Simulation summary

HgCd$_2$S$_3$ (Cc)
functional: TASK
theoretical VBM–CBM gap: 1.79 eV

Zn3BeSe4 (I-42m)
functional: r2SCAN+rVV10
theoretical VBM–CBM gap: 2.48 eV

HgZnS2 (R3m)
functional: HSE06
theoretical VBM–CBM gap: 1.39 eV

HgCd$_3$Te$_4$ (I$\bar{4}$2m)
functional: r2SCAN+rVV10
theoretical VBM–CBM gap: 0.74 eV
measured: Cd0.75Hg0.25Te (alloy, F-43m): optical gap 1.03 eV (film, electrodeposited, annealed at 300 C, optical absorption)